DFT results

Compound  System  Method  Remark  Infrared intensity I⊥ (per cell, field perpendicular to the surface plane) [km/mol]
α-cristobalite SiO2(101) with 4.9 single silanols per nm²  band of the wag of CH2 bonded to C and Si (mixed with the rock of CH3 bonded to C; one mode per cell) at the reacting site after the step O-H* + Si(nPr)Cl3 → O-Si(nPr)Cl2* + HCl, 1.6 nm² cell  PBEsol  not checked against measurements; the product may have lower forms  9.1